According to DFT (r2SCAN), the fcc Al Σ5(210)[001] symmetric tilt grain boundary with substitutional Ga (one Ga atom per 0.18 nm² of boundary, pulled along its normal at 0 K with the lateral lattice held, 32-site bicrystal 4.0 Å across at its narrowest with boundaries 15 Å apart, strain counted from the clean bicrystal's length) has a distance between the Al-Al neighbours that the load stretches most (at the highest stress) of 3.72 Å, a radius of the largest void, to the nearest nucleus (at the highest stress) of 2.5 Å and a largest lateral slip between neighbouring atoms (at the highest stress) of 0.2 Å.